Crystal  Symmetry  System  Theory  Remark  Result
amorphous Ga-Zn-O with Ga:Zn = 1:1  -  O atom (neighbours Ga at 1.82 Å (which has 3 O), Ga at 1.85 Å (4 O), Zn at 2.10 Å (4 O); 1.46 Å from the defect) at an O vacancy (charge +1; the missing O was bonded to 3 Ga; nearest metals Ga at 1.8 Å, Ga at 2.0 Å, Ga at 2.1 Å, Zn at 3.3 Å and Zn at 3.6 Å)  HSE06 on r²SCAN geometries  a learned potential made the glass; this form is never the stable one in HSE06  s-projected atomic spin population (PAW sphere) 0.007 electrons; p-electron spin moment of the atom within its PAW sphere 0.082 electrons
Ge-doped polar orthorhombic (Pca2_1) Hf0.5Zr0.5O2 with Ge on 3.12% of the cation sites and uncompensated vacancies on 1.56% of the O sites  -  zero stress, single Zr16Hf15GeO63 SQS cell, homogeneous polarization switching with polar and spacer layers interchanged  HSE06 on r²SCAN+rVV10 geometries  not checked against measurements; may be too low, as this method's own top may lie elsewhere; another path to the same state is lower  ferroelectric switching barrier 52.4 meV per formula unit
random wurtzite Zn0.833Cd0.167O alloy  -  -  r2SCAN  -  average Bader charge of Zn 1.29 e; average Bader charge of Cd 1.21 e; average Bader charge of O -1.28 e
aq. reaction producing HCl + GeH2(GeH3)(OGeH3) from HOCl + GeH2(GeH3)2  -  pure water as a continuum only, non-dissociated solutes at 1 mol/L  PBE0-D3(BJ)/SMD//B3LYP-D4  checked against only a few measurements  Gibbs free energy of reaction at 25 °C -241.7 kJ mol⁻¹
hcp Co  -  ruthenium at a substitutional site  PBEsol  -  local moment of the impurity atom 0.2 μ_B; ΔM_tot (defective minus pristine cell) -2.4 μ_B
single ruthenium atom on the (111) face of gold  -  -  RPBE  the same calculation in r2SCAN+rVV10 missed its lab check on metal adatoms  adatom adsorption energy E_ads (gas-phase atom as zero, negative if bound) -2.561 eV
vapor-phase conversion of Ru(CO)3 into RuH(CH3O)(CO)3 via CH3OH oxidative addition  -  -  r²SCAN-D4//ωB97X-D3(BJ)  the same calculation in ωB97M-V missed its lab check on activation energies  ΔH‡(298 K) relative to separated reactants on the singlet surface -34.2 kJ mol⁻¹
amorphous HfO2 surface bearing 6.7 OH groups per nm²  -  reaction O-H* + HfCl4 → O-HfCl3* + HCl at a full inhibitor layer of butanethiol (bound by BuSH + OH* → C4H9S* + H2O; 3.3 per nm²), 1.19 nm² supercell  HSE06-D3(BJ)//r²SCAN+rVV10  not checked against measurements; one patch of a glass that a learned potential made  reaction energy between isolated reactants and isolated products -0.85 eV
Rh(111) (clean surface)  -  C atom (bonded to 3 H and Al) of intact adsorbed AlMe2(OiPr), at a coverage of 1.01/nm²  r²SCAN on r²SCAN+rVV10 geometries  partly dissociated, with a bond stretched by over 18%; at best metastable, as a reacted form is lower  ground-state Bader charge of C -0.70 e; Bader charge of C with the core hole (hole charge included) -1.35 e; adsorbate Bader electron gain in the core-hole state (overstates charge transfer) 0.49
gaseous Ni(EtCp)2  -  -  PBE0-D3(BJ)  -  magnitude of the dipole moment 0.51 D; orbital energy of the HOMO -5.02 eV; theoretical frontier orbital energy gap 4.19 eV; ZPVE 735.7 kJ mol⁻¹; absolute entropy at 298 K (standard state) 525 J/(mol K); harmonic IR peak position of the most intense band 3127 cm⁻¹
a-InGaZnO (In:Ga:Zn = 2:1:1)  -  O atom (bonded to 4 In; 3.13 Å from the defect) at an O vacancy (charge +2; the missing O was bonded to 2 In and 1 Zn; nearest metals In at 2.2 Å, Zn at 2.4 Å, In at 2.4 Å, In at 3.1 Å and Zn at 3.2 Å)  HSE06 on r²SCAN geometries  such values missed their lab check; a learned potential made the glass  ¹⁷O C_Q -1.97 MHz
monoclinic ZrO2  -  carbon-for-oxygen substitution, charge -1, spin 1/2, on the O site with 4 Zr at a mean 2.21 Å, about C1 symmetry, nucleus: O with 3 Zr at 2.05 to 2.17 Å, 2.96 Å from the atom with the most spin  HSE06  this charge is never the stable one  Fermi contact hyperfine coupling a_iso of ¹⁷O -6.71 MHz; ¹⁷O axial hyperfine parameter b with A∥ = a + 2b -3.48 MHz; ¹⁷O quadrupolar coupling constant CQ -0.68 MHz; ηQ 0.49; Voronoi atomic spin population ρ 0.022 electrons; s-projected spin magnetization within the atom's PAW sphere 0.001 electrons
InPdSr  Pnma  after r2SCAN structural relaxation, unit cell with b < a < c  LAK + Boltzmann transport with a constant relaxation time  the same calculation in r2SCAN missed its lab check on Hall coefficients for a constant mean free path; so anisotropic that a polycrystal's value can lie far from the mean  low-field ordinary Hall constant at 295 K for a field applied along the a direction (positive if hole-like) 2.76 ×10⁻¹⁰ m³/C; initial slope dρ_H/dB of the ordinary Hall resistivity for B ∥ b at 295 K (negative if electron-like) -1.33 ×10⁻¹⁰ m³/C; 295 K low-field ordinary Hall coefficient (B along c, electrons negative, holes positive) 2.38 ×10⁻¹⁰ m³/C; ordinary Hall coefficient R0 in the weak-field limit at 295 K, averaged over directions (negative for electron-like carriers) 1.27 ×10⁻¹⁰ m³/C
zinc-blende GaP  F-43m  phosphorus antisite on the gallium site, ground-state configuration in each charge state  DD-r²SCAN  not checked against measurements  defect relaxation volume in charge state +1 at EF = E_VBM 0.5 Å3; relaxation volume for q = +1, EF at the CBM -2.3 Å3; linear strain dependence of the formation energy under in-plane biaxial tension on (001), defect charge +1, Fermi level pinned at the valence band edge -4 meV/%; strain derivative of the defect formation energy for uniaxial stress along [110] (tensile strain positive), charge state +1, EF at the VBM, minimum over defect orientations -34 meV/%; formation energy change per unit tensile strain under [110] uniaxial stress, highest value over orientations, q = +1, EF at the valence band maximum 31 meV/%
MgO  Fm-3m  rhenium-for-magnesium substitution  DD-RSH-CAM  spin-orbit coupling matters here, and is left out; less sure for a partly filled d or f shell; the host's gap may be too wide  trap level Et − Ev (0/-) 6.98 eV; trap depth Ec − Et (0/-) 1.55 eV
amorphous InGaZnO4 of low density (4.75 g/cm³)  -  Ga atom (bonded to 4 O; 4.00 Å from the defect) at an O vacancy (charge +2; the missing O was bonded to 1 In, 1 Ga and 2 Zn; nearest metals Zn at 2.0 Å, Ga at 2.1 Å, Zn at 2.1 Å, In at 2.9 Å and Zn at 3.1 Å)  r2SCAN  not checked against measurements; a learned potential made the glass; without the cell's charged background, about 0.2 eV higher per unit of positive charge; with the core hole its sign may differ  initial-state Ga 1s core-level binding energy shift relative to the Ga average in the defect-free film -0.09 eV; change in the atom's initial-state Ga 1s binding energy on introducing the defect -0.15 eV
4H-SiC  -  aluminum interstitial defect, 4H phase, defects with charge +3, ignoring phonon scattering by free carriers, mean over crystal directions  r²SCAN + T-matrix and Boltzmann transport  this method missed its lab check on dopants that give free carriers; the defect's scattering is probably a little low  κ_lat(300 K) at a defect concentration of 1×10¹⁷ cm⁻³ 428 W/(m K); lattice thermal conductivity at 300 K for a defect concentration of 1 × 10¹⁸ cm⁻³ 423 W/(m K); phonon thermal conductivity at 300 K and a defect density of 1 × 10¹⁹ cm⁻³ 384 W/(m K); phonon thermal conductivity at 300 K and a defect density of 1 × 10²⁰ cm⁻³ 264 W/(m K); κ_lat(300 K) at a defect concentration of 1×10²¹ cm⁻³ 128 W/(m K)
the reaction Ru(tmm)* → Ru* + tmm* on Al-terminated RuAl(100)  -  tmm: trimethylenemethane  r²SCAN+rVV10//rev-vdW-DF2  the same calculation in rev-vdW-DF2 missed its lab check  ETS − EIS, with the adsorbed reactant as initial state 1.86 eV
elementary step CH3C(C)CHC(CH2)CH3* + * → CH3C(C)CHC(CH)CH3* + H* on Ru(0001)  -  -  optB88-vdW//rev-vdW-DF2  not checked against measurements  reaction energy relative to isolated adsorbed species, without coadsorbate interactions -0.42 eV
the reaction Ru(dmbd)(CO)3* → Ru(CH3C(CH2)C(CH2)CH2)(CO)3* + H* on Ru/Si-terminated CsCl-type RuSi(110)  -  dmbd: 2,3-dimethylbutadiene  r²SCAN+rVV10//rev-vdW-DF2  this method puts whole depositions too far uphill  reaction energy relative to isolated adsorbed species, without coadsorbate interactions -1.16 eV
SiCl2 on Si-terminated CoSi2(111) with 10.8 O atoms per nm² preadsorbed  -  surface cell area 1.12 nm²  rev-vdW-DF2  the surface itself rearranges; the layer rearranges into a lower form than its reference; an adsorbed state may be short-lived; the layer has a lower arrangement that the search missed; may include a further rebuilding of the surface  net charge of the adsorbed species by Bader analysis -0.26 e; change in surface work function after adsorption 0.02 eV; harmonic ν_max of the adsorbate 507 cm⁻¹
Sigma-3 (11-1)/(-1-15)[1-10] asymmetric tilt grain boundary in face-centered cubic Al  -  -  RPBE  the same calculation in r2SCAN missed its lab check  grain-boundary energy, γGB 0.377 J m⁻²
one Ir atom on freestanding single-layer h-BN with an isolated N monovacancy  -  adatom binding site reached from the lower side  r²SCAN+rVV10  this method missed its lab check  vertical displacement from the sheet midplane, upward positive -1.45 Å
tetragonal (P42/nmc) ZrO2 with In on 6.25% of the cation sites and compensating vacancies on 1.56% of the O sites  -  clamped to the polar phase's (001) plane at 0% biaxial strain, in its own lowest orientation, one quasi-random Zr30In2O63 cell  LDA  not checked against measurements  average ion-clamped dielectric constant ε∞ 5.50